Compound & Case & Functional & Expectation value of S² (0.7 Å apart) & Expectation value of S² (0.8 Å apart) & Expectation value of S² (0.9 Å apart) & Expectation value of S² (1 Å apart) & Expectation value of S² (1.1 Å apart) & Expectation value of S² (1.2 Å apart) \\
\hline
pair of neutral V and W atoms in vacuum & lowest unrestricted SCF solution located & scalar-relativistic r²SCAN & 0.75 & 0.75 & 0.75 & 0.75 & 0.75 & 0.75 \\